r²SCAN run on amorphous oxide with a metal composition of In:Ga:Zn = 1:1:4, Ga atom (bonded to 4 O at 1.79 to 1.89 Å), defect-free, melt-quenched sample 3 (remark: such values missed their lab check; a learned potential made the glass; the sign means little, as η is near 1) finished: C_Q (e²qQ/h) of ⁷¹Ga = 11.0 MHz, quadrupolar asymmetry parameter η_Q = 0.96
r²SCAN on r²SCAN+rVV10 geometries run on adsorbate-free Si(100) with buckled Si-Si dimers in a p(2×2) arrangement, N atom (bonded to 2 H and N) of intact adsorbed N2H4, adsorbed at a surface density of 0.85 × 10¹⁴ per cm² (remark: at best metastable, as a reacted form is lower) finished: ground-state QTAIM charge of N = -0.77 e
HSE06 (relaxed in HSE06) run on N_O defect in amorphous InGaZnO4 with a low mass density of 4.75 g cm⁻³, O site, original bond lengths Ga–O 1.88 Å, Zn–O 2.01 Å, In–O 2.26 and 2.45 Å (remark: a learned potential made the glass; not checked against measurements, and a related check on crystals missed; one site in one model) finished: (+1/0) level's depth below the conduction band minimum = 0.44 eV, (0/-1) level's depth below the conduction band minimum = 1.15 eV, (+1/-1) level relative to the valence band maximum = 1.84 eV, (+1/0) level relative to the valence band maximum = 2.19 eV, (0/-1) level relative to the valence band maximum = 1.48 eV
PBEsol ΔSCF on r²SCAN+rVV10 geometries run on bare Rh(111), Al atom (bonded to H and 2 C, and to 3 Rh of the surface) of intact adsorbed AlHMe2, coverage 1.01 per nm² (remark: not checked against measurements; at best metastable, as a reacted form is lower) finished: core-level Al 2p3/2 binding-energy shift (relative to Al bonded to H and 2 C in gaseous AlHMe2, after adding the adsorbate-free surface's work function) = -1.75 eV
r²SCAN + transition-state theory with a kT/h prefactor run on O vacancy in the vicinity of the a-InGaZn4O7/a-Al2O3 interface, 1.3 Å into the amorphous Al2O3 from interface 2, total charge +1, reaction: H in the O vacancy → the vacancy + H on a nearby anion (remark: one path at one site in one model; not checked against measurements) finished: log10(k_forward [s⁻¹]), ZPE included, at 125 °C = -9.0, log10(k_forward [s⁻¹]), ZPE included, at 400 °C = 0.2
RPBE on rescaled r²SCAN geometries run on IrAl [Pm-3m, No. 221], isolated 0.85 nm thick (110) slab, 4 ML, T = 300 K, I ∥ [001] (remark: not checked against measurements) finished: ballistic Landauer conductance per unit width at μ − E_F = -0.2 eV = 10.9 G₀/nm, ballistic Landauer conductance per unit width at μ − E_F = -0.1 eV = 9.87 G₀/nm, ballistic Landauer conductance per unit width at μ − E_F = +0.1 eV = 8.43 G₀/nm, ballistic Landauer conductance per unit width at μ − E_F = +0.2 eV = 7.84 G₀/nm
PBEsol ΔSCF on r²SCAN+rVV10 geometries run on pristine NiAl(110), C atom (bonded to H and 2 C; one of 4 alike) of intact adsorbed benzotriazole, adsorbed at a surface density of 1.08 × 10¹⁴ per cm² (remark: not checked against measurements) finished: core-level C 1s binding-energy shift (relative to C bonded to H and 2 C in gaseous benzotriazole, 1.38 and 1.40 Å from its heavy neighbours, after adding the adsorbate-free surface's work function) = -1.27 eV
a mean-field microkinetic model on RPBE//rev-vdW-DF2 (worse than guessing on published processes) run on TaCl5/AlCl3/H2 thermal ALD of Al3Ta (dosed in that order) on Al-terminated Al3Ta(110), doses: 10 Pa for 2 s then 100 Pa for 10 s then 100 Pa for 10 s, with 5 s purges (remark: this model missed its lab check; saturation is unsure, as dense layers rebuild the surface; no growth of Al3Ta; that may be false, as this functional puts deposition too far uphill; not yet steady) finished: net Al deposition per ALD cycle at 100 °C = -0.11 atoms/nm², net Ta deposition per ALD cycle at 100 °C = 0.00 atoms/nm²
HSE run on 4H-SiC [P63mc, No. 186], hafnium dopant on a carbon site (HfC), Wyckoff 2b site, 4-fold coordinated by Si, mean neighbour distance 1.88 Å (remark: a charge may not be stable) finished: highest stable defect charge state = 3 e
harmonic transition-state theory on RPBE//rev-vdW-DF2 run on SiH2Cl* dissociation into SiH2* and Cl* on the Si-terminated C49-TiSi2(021) surface (a < c < b) finished: log10 of the forward rate constant in s⁻¹ at 200 °C = 3.8, log10 of the forward rate constant in s⁻¹ at 300 °C = 5.3, log10 of the forward rate constant in s⁻¹ at 400 °C = 6.3, common logarithm of the rate constant of the back reaction in s⁻¹ per site, at 300 °C and unit coverages = 4.6
HSE06-D3//r²SCAN+rVV10 run on TiCl4 on unpassivated GaP(110), molecular adsorption, coverage 0.80 nm⁻² (remark: the same calculation in r2SCAN+rVV10 missed its lab check) finished: electronic adsorption energy ΔE_ads, exothermic negative = -1.42 eV
HSE06//r²SCAN+rVV10 run on initially clean a-HfO2 with substitutional S_O at an areal density of 10.0 nm⁻², A = 1.20 nm² per surface cell (remark: a rebuilt layer, which a real surface needn't reach; one patch of a glass that a learned potential made; the slab may be too thin) finished: vacuum potential energy step change from the unmodified surface, relative to the deep-slab potential = 1.54 eV